[MACE-MPA-0 (machine-learned potential)] hexagonal PdFe2Mn (P-6m2): frequency of the lowest Γ-point optical mode (negative values denote imaginary frequencies) = 74.02 1/cm
[PBE] In3P2As (Imm2): frequency of the lowest Γ-point optical mode (negative values denote imaginary frequencies) = 56.65 1/cm
[PET-MAD-S 1.6 (machine-learned potential)] trigonal BiCa2Cl (P3m1): frequency of the lowest Γ-point optical mode (negative values denote imaginary frequencies) = 64.90 1/cm
[r2SCAN] wurtzite GaAs (P6_3mc), ε_[1-100] = -2.4%, uniaxial: frequency of the lowest Γ-point optical mode (negative values denote imaginary frequencies) = 59.31 1/cm
[SevenNet-0 (machine-learned potential)] rhombohedral Ge3Si (R3m), (11-20) in-plane biaxial strain of -2.4%: frequency of the lowest Γ-point optical mode (negative values denote imaginary frequencies) = 72.59 1/cm
[MACE-MPA-0 (machine-learned potential)] orthorhombic GeSi2C2Sn (Imm2): frequency of the lowest Γ-point optical mode (negative values denote imaginary frequencies) = 78.29 1/cm
[r2SCAN] hexagonal Ba3P (P6_3/mcm), at 6 GPa: frequency of the lowest Γ-point optical mode (negative values denote imaginary frequencies) = -38.29 1/cm
[SevenNet-l3i5 (machine-learned potential)] TiHf2O6 (C222): frequency of the lowest Γ-point optical mode (negative values denote imaginary frequencies) = 48.19 1/cm
[PET-MAD-S 1.6 (machine-learned potential)] ZrSi4C5 (P3m1): frequency of the lowest Γ-point optical mode (negative values denote imaginary frequencies) = 58.04 1/cm
[SevenNet-l3i5 (machine-learned potential)] orthorhombic SnZrSr2O6 (Pmm2): frequency of the lowest Γ-point optical mode (negative values denote imaginary frequencies) = 24.78 1/cm
[PET-MAD-S 1.6 (machine-learned potential)] cubic RhRu3 (Pm-3m), (110) in-plane biaxial strain of +2%: frequency of the lowest Γ-point optical mode (negative values denote imaginary frequencies) = 76.52 1/cm
[PET-OMAD-S (machine-learned potential)] Nb2Mo (Fmmm): frequency of the lowest Γ-point optical mode (negative values denote imaginary frequencies) = 122.6 1/cm
[PBE] LiScS2 (R-3m): frequency of the lowest Γ-point optical mode (negative values denote imaginary frequencies) = 181.3 1/cm
[PBE] TaRu2Ag (Fm-3m): frequency of the lowest Γ-point optical mode (negative values denote imaginary frequencies) = 128.9 1/cm
[r2SCAN] phoenicochroite (Pb2CrO5): frequency of the lowest Γ-point optical mode (negative values denote imaginary frequencies) = 39.98 1/cm, average high-frequency dielectric constant = 4.920, orientationally averaged refractive index in the long-wavelength limit = 2.218; vs measured: refractive index = 2.38 (phoenicochroite, single crystal, at 589 nm, middle principal value)
[MACE-MPA-0 (machine-learned potential)] tetragonal NbRuCa2O6 (I4/m): frequency of the lowest Γ-point optical mode (negative values denote imaginary frequencies) = -129.5 1/cm